low-cristobalite SiO2 (101) facet terminated by single silanols at 4.9/nm², O atom (in BrHOSb; bonded to H and Sb; accepting an H bond from O, donating an H bond to O) of the adsorbed product of the step O-SbBr2* + H2O → O-SbBr(OH)* + HBr (earlier: SbBr3 binds at O-H and loses Br as HBr), coverage 0.61 × 10¹⁴ cm⁻² | r²SCAN+rVV10 (remark: the product may have lower forms) | bond length d(O-H): 0.98 Å | bond length d(O-Sb): 1.94 Å | H···acceptor distance of the hydrogen bond accepted from O: 1.83 Å | d(H···O) of the donated H-bond: 1.87 Å | vertical offset Δz from the highest non-H atom of the pre-adsorption surface: 1.5 Å
hydroxyl-covered wurtzite-type ZnO(0001) bearing 5.6 bridge-bonded OH groups per square nanometer, surface O atom (bonded to H and Zn, and to Zn of the adsorbate; donating an H bond to O; 0.6 Å above the adsorbate-free surface's top heavy atom) beside the adsorbed product of the step O-ZnEt* + H2O2 → O-Zn(OEt)* + H2O (earlier: ZnEt2 binds at O-H and loses Et as C2H6), coverage 0.92 × 10¹⁴ cm⁻² | r²SCAN+rVV10 (remark: the slab has an unscreened polarization field; the product may have lower forms) | bond length d(O-H): 0.97 Å | bond length d(O-Zn): 1.98 Å | O–Zn bond length to the adsorbate: 1.91 Å | d(H···O) of the donated H-bond: 2.08 Å
hydroxylated rutile SnO2(110) with terminal OH groups at 4.7 per nm² and bridging OH groups at 4.7 per nm², surface O atom (bonded to H and Sn, and to In of the adsorbate; 0.1 Å above the adsorbate-free surface's top heavy atom; one of 2 alike) beside the adsorbed product of the step O-H* + O-InMe2* → (O)2InMe* + CH4 (earlier: InMe3 binds at O-H and loses Me as CH4), coverage 0.78 × 10¹⁴ cm⁻² | r²SCAN+rVV10 (remark: the product may have lower forms) | bond length d(O-H): 0.97 Å | bond length d(O-Sn): 2.06 Å | O–In bond length to the adsorbate: 2.23 Å
hydroxylated α-Al2O3(0001) surface with 15.3 bridging OH groups per nm², surface O atom (bonded to H and 2 Al, and to Ga of the adsorbate; donating 2 H bonds to O; 0.1 Å above the adsorbate-free surface's top heavy atom) beside the adsorbed product of the step O-H* + GaEt3 → O-GaEt2* + C2H6, coverage 0.73 × 10¹⁴ cm⁻² | r²SCAN+rVV10 (remark: the product may have lower forms) | bond length d(O-H): 0.98 Å | distance from O to its nearest bonded Al neighbour: 1.87 Å | d_max(O–Al): 2.07 Å | O–Ga bond length to the adsorbate: 2.07 Å | shortest H···O distance as hydrogen-bond donor: 2.11 Å
hydroxylated (-111) surface of monoclinic ZrO2 with 4.5 bridging OH groups per nm², surface O atom (bonded to H and Zr, and to Si of the adsorbate; 0.1 Å above the adsorbate-free surface's top heavy atom) beside intact adsorbed Si2H6, coverage 0.75 × 10¹⁴ cm⁻² | r²SCAN+rVV10 (remark: a bond of the surface opens) | bond length d(O-H): 0.96 Å | bond length d(O-Zr): 2.17 Å | O–Si bond length to the adsorbate: 1.85 Å
surface-hydroxylated bixbyite-structured In2O3(111) bearing 3.4 bridge-bonded OH per nm², surface O atom (bonded to H and 3 In; 0.9 Å below the adsorbate-free surface's top heavy atom) beside reacted HBr (split into Br (on In) and H (on O)), coverage 0.56 × 10¹⁴ cm⁻² | r²SCAN+rVV10 (remark: other products may be lower) | bond length d(O-H): 0.97 Å | distance from O to its nearest bonded In neighbour: 2.22 Å | d_max(O–In): 2.34 Å
amorphous InGaZnO4 with 6.9 OH groups/nm², O atom (in C6H19N3OTa; bonded to H and Ta) of the adsorbed product of the step O-Ta(NMe2)4* + H2O → O-Ta(NMe2)3(OH)* + HNMe2 (earlier: Ta(NMe2)5 binds at O-H and loses NMe2 as HNMe2), coverage 0.86 × 10¹⁴ cm⁻² | r²SCAN+rVV10 (remark: one small patch, and a learned potential made the glass; the surface is metastable, as it has a lower form; the product may have lower forms) | bond length d(O-H): 0.96 Å | bond length d(O-Ta): 1.95 Å | vertical offset Δz from the highest non-H atom of the pre-adsorption surface: 2.2 Å
(001)-oriented anatase TiO2 after surface hydroxylation (4.7 × 10¹⁴ terminal OH groups/cm²), O atom (bonded to H and O; donating an H bond to O) of intact adsorbed H2O2, coverage 0.78 × 10¹⁴ cm⁻² | r²SCAN+rVV10 (remark: the real surface's full reconstruction is left out) | bond length d(O-H): 0.98 Å | O–O bond length: 1.44 Å | d(H···O) of the donated H-bond: 1.88 Å | vertical offset Δz from the highest non-H atom of the pre-adsorption surface: 1.1 Å
OH/H2O-terminated GaN(0001) (3:1, one adsorbate on each top Ga atom), surface O atom (bonded to H and Ga; accepting an H bond from N, donating an H bond to O; level with the adsorbate-free surface's top heavy atom) beside reacted aniline (turned into C6H8N (with H from the slab, with no bond to the surface)), coverage 0.95 × 10¹⁴ cm⁻² | r²SCAN+rVV10 (remark: the slab has an unscreened polarization field; the surface is metastable, as it has a lower form; other products may be lower) | bond length d(O-H): 0.98 Å | bond length d(O-Ga): 1.83 Å | d(H···O) of the donated H-bond: 1.79 Å | H···acceptor distance of the hydrogen bond accepted from N: 1.44 Å
beta-Ga2O3 (010) (clean surface), surface O atom (bonded to H and 2 Ga; donating an H bond to Cl; 0.9 Å above the adsorbate-free surface's top heavy atom) beside reacted HCl (split into Cl (on Ga) and H (on O)), coverage 0.73 × 10¹⁴ cm⁻² | r²SCAN+rVV10 (remark: the surface is metastable, as it has a lower form; other products may be lower) | bond length d(O-H): 0.98 Å | distance from O to its nearest bonded Ga neighbour: 1.92 Å | d_max(O–Ga): 1.95 Å | d(H···Cl) of the donated H-bond: 2.19 Å